Simulation summary

the reaction Al(acac)* → Al* + acac* on Mo(111), acac: acetylacetonate
functional: rev-vdW-DF2
remark: this method puts whole depositions too far uphill
reaction energy for separately adsorbed reactants and products: -0.10 eV

a free-standing (100) film of 6 cation layers cut from polar orthorhombic (Pca21) HfO2, polar axis c, 2×1 cell, bare
functional: r2SCAN+rVV10
remark: not checked against measurements
mean cation Bader charge QB in cation layer 1 from the surface, averaged over the upper and lower faces: 2.59 e
mean cation Bader charge QB in cation layer 2 from the surface, averaged over the upper and lower faces: 2.65 e
mean cation Bader charge QB in cation layer 3 from the surface, averaged over the upper and lower faces: 2.66 e

indium arsenide (InAs) (F4̄3m), sulfur on an arsenic site at a coherent twin boundary (CTB) on (111), a rotation twin, charge +1
functional: DFT-r2SCAN
Bader charge of S at the site nearest the fault plane: -1.00 e
dNN(S), site closest to fault plane: 2.68 Å
Bader charge on S in the bulk-like region far from the fault: -1.00 e
distance between S and its closest neighboring atom, far from the fault: 2.681 Å

hydroxyl-covered monoclinic ZrO₂(1̄11) with a bridging OH density of 4.5 × 10¹⁴ cm⁻², reacted BuSH (split into C4H9S (on Zr) and H (on O)), coverage 0.75 per nm²
functional: r2SCAN on r2SCAN+rVV10 geometries
remark: other products may be lower
vacuum level (VL) shift due to the adsorbate, referenced to the adsorbate-free surface: 0.10 eV